Crystal & Symmetry & Functional & Average volume per atom [Å^3/atom] \\
\hline
TlSbF₆ (thallium(I) hexafluoroantimonate) & C2/m, no. 12 & PBEsol & 19.3 \\